crystal	symmetry	system	method	remark	result
TiSn2S6	P-3m1	Ta substituting for Ti, 1 in 4	LAK	doubtful	total spin magnetic moment of the cell 1 Bohr magnetons
K3Cl2Br	P-6m2	neutral Br interstitial, 24-atom cell	PBE0	doubtful	total spin magnetic moment of the cell 0.000 Bohr magnetons; largest local magnetic moment (spin contribution) 0.000 Bohr magnetons
Ga2Al2Se3S	P3m1	Cl substituting for S (site 1 of 2), 12.5% Cl	HSE06 hybrid DFT	doubtful	total spin magnetic moment of the cell 0.500 Bohr magnetons; largest local magnetic moment (spin contribution) 0.024 Bohr magnetons
monoclinic NaK5Sb2O8	P2, no. 3	N replacing O (N(O)) (site 2 of 4), 6.25% N	PW91	-	total spin magnetic moment of the cell 1 Bohr magnetons; largest local magnetic moment (spin contribution) 0.896 Bohr magnetons
wurtzite indium nitride	-	Eu replacing In (Eu(In)), 25% Eu	DFT (PBE)	-	total spin magnetic moment of the cell 6 Bohr magnetons; largest local magnetic moment (spin contribution) 6.106 Bohr magnetons
tetragonal GeSi3	P-4m2, no. 115	neutral vacant Ge site (Va(Ge)), 64-atom cell	mBJ	doubtful	total spin magnetic moment of the cell 0.000 Bohr magnetons
trigonal HgMg2S2Se	P3m1, no. 156	Sb replacing Se (Sb(Se)), 1 in 4	DFT (PBEsol)	doubtful: the moment doesn't fit the electron count, so bands are partly filled on this k-mesh	total spin magnetic moment of the cell 0.555 Bohr magnetons; largest local magnetic moment (spin contribution) 0.102 Bohr magnetons
tetragonal InSc2YN4	I-4m2, no. 119	C replacing N (C(N)) (next to 1 In, 3 Sc and 2 Y), 1 in 16	DFT (PBE)	doubtful	total spin magnetic moment of the cell 0.479 Bohr magnetons; largest local magnetic moment (spin contribution) 0.141 Bohr magnetons
hexagonal gallium(II) sulfide	P63mc, no. 186	Bi replacing S (Bi(S)) (site 1 of 4), 1 in 24	PBE+D3(BJ)	doubtful: the moment doesn't fit the electron count, so bands are partly filled on this k-mesh	total spin magnetic moment of the cell 0.750 Bohr magnetons; largest local magnetic moment (spin contribution) 0.144 Bohr magnetons
trigonal ZrHf2Se6	P-3m1, no. 164	P replacing Se (P(Se)) (site 2 of 3), 16.7% P	PBE+D3(BJ)	doubtful	total spin magnetic moment of the cell 0.143 Bohr magnetons; largest local magnetic moment (spin contribution) 0.036 Bohr magnetons
CaPbMo2O8	I-4	neutral H interstitial, 24-atom cell	r2SCAN meta-GGA	-	total spin magnetic moment of the cell 1 Bohr magnetons
MoCrS4	P-6m2	neutral S vacancy (next to 3 Cr), 24-atom cell	r²SCAN+rVV10	doubtful: the cell isn't fully relaxed	total spin magnetic moment of the cell 8 Bohr magnetons; largest local magnetic moment (spin contribution) 2.023 Bohr magnetons
monoclinic Al3In5P7As	Cm, no. 8	Pb replacing In (Pb(In)) (site 1 of 4), 20% Pb	PW91	doubtful	total spin magnetic moment of the cell 0.251 Bohr magnetons; largest local magnetic moment (spin contribution) 0.029 Bohr magnetons
gamma-silicon nitride	-	In replacing Si (In(Si)) (6-fold site), 1 in 12	AM05	doubtful	total spin magnetic moment of the cell 0.330 Bohr magnetons; largest local magnetic moment (spin contribution) 0.039 Bohr magnetons
beta-cristobalite SiO2	I-42d	Al substituting for Si, under +1% of biaxial strain in the (001) plane, 1 in 8	DFT (PBE)	-	total spin magnetic moment of the cell 1 Bohr magnetons; largest local magnetic moment (spin contribution) 0.123 Bohr magnetons
AlN	F-43m	neutral Li interstitial, 32-atom cell	DFT (PBEsol)	doubtful	total spin magnetic moment of the cell 0.115 Bohr magnetons; largest local magnetic moment (spin contribution) 0.001 Bohr magnetons
trigonal Cd4S3Se	P3m1, no. 156	P replacing Se (P(Se)), 25% P	DFT-LDA	doubtful: the moment doesn't fit the electron count, so bands are partly filled on this k-mesh	total spin magnetic moment of the cell 0.559 Bohr magnetons; largest local magnetic moment (spin contribution) 0.114 Bohr magnetons
trigonal AlCu2ScO4	P-3m1, no. 164	neutral vacant Sc site (Va(Sc)), 32-atom cell	LAK	-	total spin magnetic moment of the cell 3 Bohr magnetons; largest local magnetic moment (spin contribution) 0.268 Bohr magnetons
HfSn2GeO8	Immm	neutral Sn vacancy, 24-atom cell	AM05	-	total spin magnetic moment of the cell 3.999 Bohr magnetons; largest local magnetic moment (spin contribution) 0.864 Bohr magnetons
GeBiSbSe4	-	Sn replacing Sb (Sn(Sb)) in a sheet, 1 in 4	DFT-LDA	doubtful: the moment doesn't fit the electron count, so bands are partly filled on this k-mesh	total spin magnetic moment of the cell 0.752 Bohr magnetons; largest local magnetic moment (spin contribution) 0.052 Bohr magnetons
tetragonal manganese thiogallate	I-4, no. 82	neutral vacant Ga site (Va(Ga)) (site 1 of 2), 35-atom cell	DFT (PBE)	-	total spin magnetic moment of the cell 22 Bohr magnetons; largest local magnetic moment (spin contribution) 4.111 Bohr magnetons
monoclinic BiSb3Te6	Cm, no. 8	neutral vacant Sb site (Va(Sb)) (site 2 of 3), 30-atom cell	PBEsol+D3	doubtful	total spin magnetic moment of the cell 0.002 Bohr magnetons; largest local magnetic moment (spin contribution) 0.000 Bohr magnetons
cubic RbCsTeBr6	F-43m, no. 216	neutral vacant Te site (Va(Te)), 36-atom cell	DFT (PBE)	-	total spin magnetic moment of the cell 2 Bohr magnetons; largest local magnetic moment (spin contribution) 0.569 Bohr magnetons
monoclinic Al2Ga3Sb5	Cm, no. 8	neutral vacant Sb site (Va(Sb)) (site 4 of 5), 30-atom cell	DFT (PBE)	doubtful	total spin magnetic moment of the cell 0.437 Bohr magnetons; largest local magnetic moment (spin contribution) 0.059 Bohr magnetons
trigonal Cs3P2Cl9	P-3m1, no. 164	neutral vacant P site (Va(P)), 28-atom cell	r2SCAN meta-GGA	doubtful: the moment doesn't fit the electron count, so bands are partly filled on this k-mesh	total spin magnetic moment of the cell 0.855 Bohr magnetons; largest local magnetic moment (spin contribution) 0.239 Bohr magnetons
rhombohedral Be2RbBO3F2	R32, no. 155	neutral vacant Be site (Va(Be)), 36-atom cell	DFT (PBE)	-	total spin magnetic moment of the cell 2 Bohr magnetons; largest local magnetic moment (spin contribution) 0.316 Bohr magnetons
NaAgN2O4	Cm	C substituting for N (site 2 of 2), 25% C	PBE+D3(BJ)	-	total spin magnetic moment of the cell 1 Bohr magnetons; largest local magnetic moment (spin contribution) 0.174 Bohr magnetons
monoclinic TiHfCl8	P2, no. 3	Nb replacing Ti (Nb(Ti)), 1 in 4	DFT-LDA	-	total spin magnetic moment of the cell 1 Bohr magnetons; largest local magnetic moment (spin contribution) 0.631 Bohr magnetons
trigonal Ga3InSe4	P3m1, no. 156	Fe replacing Ga (Fe(Ga)) (site 2 of 3), 1 in 12	PBE+D3(BJ)	doubtful: the moment doesn't fit the electron count, so bands are partly filled on this k-mesh	total spin magnetic moment of the cell 3.111 Bohr magnetons; largest local magnetic moment (spin contribution) 2.767 Bohr magnetons
GeSi2N4	P21/m	neutral N vacancy (site 2 of 4), 28-atom cell	DFT (PBEsol)	doubtful	total spin magnetic moment of the cell 0.500 Bohr magnetons; largest local magnetic moment (spin contribution) 0.074 Bohr magnetons
trigonal AlInScN3	P3m1, no. 156	neutral vacant Al site (Va(Al)), 24-atom cell	rSCAN	doubtful: the moment doesn't fit the electron count, so bands are partly filled on this k-mesh	total spin magnetic moment of the cell 2.622 Bohr magnetons; largest local magnetic moment (spin contribution) 0.420 Bohr magnetons
monoclinic Sn3Si3N8	Pm, no. 6	Al replacing Si (Al(Si)) (site 2 of 3), 1 in 6	r²SCAN+D3(BJ)	-	total spin magnetic moment of the cell 1 Bohr magnetons; largest local magnetic moment (spin contribution) 0.136 Bohr magnetons